First-principles data

Q: What does DSH give for BaCdH<sub>2</sub>O<sub>2</sub>At<sub>2</sub> in #8?
A: The theoretical bandgap is 3.9 eV.

Task: estimate the HSE06+BSE result for YAlO<sub>3</sub> in #167 (ε<sub>biax</sub> = +1.2% in the (0001) plane).
Answer: real part of the complex refractive index at 589 nm with excitonic effects 2.083
Experimentally, unstrained YAlO3 (perovskite) has a refractive index of 1.94 (emission peak 347 nm).

Task: estimate the GW (G0W0@r2SCAN) result for Sr<sub>6</sub>SnSiNF in #216.
Answer: theoretical smallest direct gap 0.451 eV

Q: What does WC give for Sc<sub>2</sub>S<sub>2</sub>Se in #71?
A: The formation energy from the elements is -2.0 eV/atom.

Task: estimate the WC result for CsNaHgTe2 in I-4m2.
Answer: mean atomic volume 35 Å3/atom

Task: estimate the rVV10 result for PoTeSe4 in P2/m.
Answer: formation energy from the elements 0.0 eV/atom

Q: What does r2SCAN give for Ag<sub>2</sub>CuSn in #44?
A: The mean atomic volume is 17 Å3/atom.

Task: estimate the GFN1-xTB (tight binding) result for Pb<sub>2</sub>SeTe in #166 (ε<sub>biax</sub> = -1.5% in the (0001) plane).
Answer: mean atomic volume 28 Å3/atom

Q: What does PBEsol give for LaZr<sub>3</sub> in #187 (remark: without LO-TO splitting)?
A: The highest Γ-point phonon frequency is 164 cm-1.

Task: estimate the r2SCAN-L result for HgSbP in #8 (under uniaxial strain of +0.8% in the [010] direction).
Answer: theoretical bandgap 0.0 eV

Task: estimate the HSE06 result for CdHgS<sub>2</sub> in #122.
Answer: formation energy from the elements -0.5 eV/atom

Q: What does PBEsol+DMFT give for ZrNi<sub>2</sub>Cu<sub>3</sub> in #191?
A: The theoretical bandgap is 0.0 eV.

Q: What does LC-ωPBE give for MgVO<sub>2</sub> in #12 (under uniaxial strain of +2% in the [100] direction)?
A: The theoretical bandgap is 8.5 eV.

Q: What does r2SCAN give for Zn3CoN in P4/mmm?
A: The formation energy from the elements is 0.3 eV/atom.

Task: estimate the PBEsol result for CaMg<sub>3</sub>Se<sub>4</sub> in #8 (under uniaxial strain of -3.6% in the [010] direction).
Answer: minimum optical phonon frequency ω<sub>min</sub> at the Γ point (imaginary modes negative) 27.13 cm-1, orientationally averaged electronic relative permittivity ε<sub>r</sub>,∞ 4.645 and long-wavelength index of refraction (isotropic average) 2.155

Task: estimate the HSE06 result for K2AuF in R-3m (on the lattice of Rb2AuF).
Answer: theoretical bandgap 2.1 eV

Task: estimate the r2SCAN result for CsRbS in #166 (remark: without LO-TO splitting).
Answer: highest Γ-point phonon frequency 172 cm-1

Task: estimate the HSE06 result for K<sub>2</sub>CdGeS<sub>4</sub> in #5.
Answer: theoretical bandgap 3.4 eV

Q: What does PBEsol give for full-Heusler FeCo<sub>2</sub>Ga (biaxially strained by +2.4% in the (001) plane, cell otherwise fixed) (remark: without LO-TO splitting)?
A: The highest Γ-point phonon frequency is 241 cm-1.

Q: What does optB88-vdW give for PdSiS<sub>3</sub> in #12?
A: The maximum phonon frequency at Γ (simulation cell) is 552.4 cm-1.

Q: What does PBEsol give for ZrNbAlC in P-3m1?
A: The bulk resistivity at room temperature is 34 μΩ-cm.

Task: estimate the B3LYP result for Al<sub>2</sub>BP<sub>2</sub>As in #156 (ε<sub>biax</sub> = +0.5% in the (0001) plane).
Answer: theoretical bandgap 2.6 eV

Task: estimate the PBEsol result for AgGa<sub>2</sub>PSe<sub>2</sub> in #119.
Answer: VRH shear modulus G 25.33 GPa, E<sub>Hill</sub> 67.47 GPa, single-crystal elastic constant C11 109.5 GPa, single-crystal elastic constant C12 31.64 GPa and single-crystal elastic constant C13 55.36 GPa

Q: What does r2SCAN give for Sc<sub>2</sub>HfN in #71?
A: The formation energy from the elements is -1.0 eV/atom.

Task: estimate the MACE-MPA-0 (machine-learned potential) result for TaIrCoAl in #160 (ε<sub>biax</sub> = -1% in the (110) plane).
Answer: maximum phonon frequency at Γ (simulation cell) 301.3 cm-1, strain-induced change in total energy 3.026 meV per atom and average in-plane stress (σ<sub>xx</sub> + σ<sub>yy</sub>)/2 (tensile > 0) -3.522 GPa

Q: What does PBEsol give for Li3UO4 in I4/mmm?
A: The magnetic moment per atom is 0.1 μB per atom.

Task: estimate the GFN1-xTB (tight binding) result for Pb3SnTe4 in R-3m.
Answer: bulk elastic modulus 100 GPa

Q: What does SevenNet-0 (machine-learned potential) give for Ti<sub>4</sub>TaCo<sub>5</sub> in #123 (remark: without LO-TO splitting)?
A: The highest Γ-point phonon frequency is 208 cm-1.

Task: estimate the r2SCAN result for NaLiCdO<sub>2</sub> in #156 (biaxially strained by +3% in the (11-20) plane, cell otherwise fixed) (remark: without LO-TO splitting).
Answer: highest Γ-point phonon frequency 491 cm-1

Q: What does HSE06 give for Sc4Se5S in Pm?
A: The theoretical bandgap is 1.9 eV.

Task: estimate the PET-OMAD-S (machine-learned potential) result for La<sub>3</sub>SnP<sub>4</sub> in #221.
Answer: bulk elastic modulus 74 GPa

Q: What does r2SCAN give for NiW3B4 in Cm?
A: The mean atomic volume is 10 Å3/atom.